DFT results

Task: estimate the r2SCAN meta-GGA result for La3BiO4I4 in Pmm2, orthorhombic.
Answer: density 6.10 g/cm³, energy above competing phases 6 meV/atom and cohesive energy 5.09 eV/atom

Q: What does r2SCAN meta-GGA give for NaYTe2 in R-3m, rhombohedral?
A: The density is 4.80 g/cm³, the energy above competing phases is -103 meV/atom and the cohesive energy is 4.02 eV/atom.

Q: What does r2SCAN meta-GGA give for Rh2InSn3 in Cmmm, orthorhombic?
A: The density is 9.50 g/cm³, the energy above competing phases is 37 meV/atom, the cohesive energy is 4.22 eV/atom and the states at Fermi level is 0.35 per eV per atom.

Q: What does DFT (PBE) give for CaAu2 in Imma, orthorhombic?
A: The density is 10.44 g/cm³, the energy above competing phases is -44 meV/atom, the cohesive energy is 3.39 eV/atom and the states at Fermi level is 0.32 per eV per atom.

Q: What does r2SCAN meta-GGA give for WO2 in P63/mmc, hexagonal?
A: The density is 9.99 g/cm³ and the cohesive energy is 6.61 eV/atom.
When WO2 (P21/c) is measured, the cohesive energy is 6.71 eV per atom (heats of formation). When WO2 (monoclinic, P21/c) is measured, the density is 10.8 g/cm³ (298 K).

Q: What does r2SCAN meta-GGA give for LiGdCu2P2 in P-3m1, trigonal?
A: The density is 6.46 g/cm³, the energy above competing phases is -45 meV/atom, the cohesive energy is 4.26 eV/atom and the states at Fermi level is 0.05 per eV per atom.

Task: estimate the r2SCAN+rVV10 result for BaHg2CdS4 in I222.
Answer: density 6.16 g/cm³ and cohesive energy 3.12 eV/atom

Task: estimate the r2SCAN meta-GGA result for TbNi2B6 in Immm, orthorhombic.
Answer: density 7.00 g/cm³ and states at Fermi level 0.282 per eV per atom

Q: What does r2SCAN meta-GGA give for CaHgO2 in R-3m, rhombohedral?
A: The density is 6.56 g/cm³, the energy above competing phases is -110 meV/atom and the cohesive energy is 3.98 eV/atom.

Task: estimate the vdW-DF-cx result for RhTeBr in R-3m, rhombohedral.
Answer: density 7.16 g/cm³, energy above competing phases -12 meV/atom and states at Fermi level 0.16 per eV per atom

Task: estimate the r2SCAN meta-GGA result for Zr2HgBiN in P3m1, trigonal.
Answer: density 9.82 g/cm³, cohesive energy 4.62 eV/atom and states at Fermi level 0.511 per eV per atom

Task: estimate the r2SCAN meta-GGA result for BaPb2Tm6S12 in P-6, hexagonal.
Answer: density 6.31 g/cm³ and energy above competing phases 35 meV/atom

Q: What does r2SCAN meta-GGA give for Pb4SF6 in P-43m, cubic?
A: The density is 7.44 g/cm³, the energy above competing phases is 96 meV/atom and the cohesive energy is 3.89 eV/atom.

Task: estimate the DFT (PBE) result for Pa3As4 in I-43d, cubic.
Answer: density 10.48 g/cm³, energy above competing phases -32 meV/atom, cohesive energy 5.72 eV/atom and states at Fermi level 1.81 per eV per atom

Task: estimate the rev-vdW-DF2 result for ZnCl2 in I-42d, tetragonal.
Answer: density 3.07 g/cm³ and energy above competing phases -665 meV/atom
Measurements on it find a density of 2.91 g/cm³ (α).

Task: estimate the r2SCAN+rVV10 result for Na2SrCl4 in Pbam, orthorhombic.
Answer: density 2.51 g/cm³ and cohesive energy 3.77 eV/atom